{"formula": "K2HgSnO4", "sg": "C2", "xc": "DFT-r2SCAN", "calculated band gap Eg [eV]": 1.80}
{"formula": "Fr2PdCl5", "sg": "P4/mmm", "xc": "r²SCAN+rVV10", "formation energy [eV/atom]": -1.57}
{"formula": "Na3Cd2PtO6", "sg": "C2/m", "xc": "DFT-HSE06", "calculated band gap in one spin channel [eV]": 3.77}
{"formula": "BaZnPuO5", "sg": "C2/c", "xc": "DFT-r2SCAN", "Zn–O nearest-neighbor distance [Å]": 1.95, "Pu–O nearest-neighbor distance [Å]": 2.01, "Ba–O nearest-neighbor distance [Å]": 2.61}
{"formula": "Ni3InN", "sg": "Pm-3m", "xc": "DFT-r2SCAN", "remark": "metallic, and in good metals electrons carry most of the heat", "electronic part of the thermal conductivity at 300 K derived from the electrical resistivity via the W–F law [W m⁻¹ K⁻¹]": 29, "Pugh's ductility index (B/G)": 2.81, "longitudinal sound velocity [km s⁻¹]": 5.78, "transverse speed of sound [km s⁻¹]": 2.84, "average speed of sound [km s⁻¹]": 3.19, "Debye temperature [K]": 423, "κ_min [W m⁻¹ K⁻¹]": 1.3}
{"formula": "Fe6GeSi", "sg": "P4/mmm", "xc": "DFT-r2SCAN", "cell volume per atom [Å^3/atom]": 12.0}
{"formula": "NaCeIrH6", "sg": "F-43m", "xc": "DFT-r2SCAN", "position of the reflectivity dip [nm]": 410, "reflectivity at the dip [%]": 4}
{"formula": "Sc3S", "sg": "Cmcm", "xc": "DFT-r2SCAN", "elastic shear modulus [GPa]": 49.9, "E-modulus [GPa]": 122, "Poisson ratio (ν)": 0.23, "volumetric mass density [g/cm³]": 3.47, "incompressibility K [GPa]": 73.5, "Ranganathan–Ostoja-Starzewski anisotropy index": 0.55}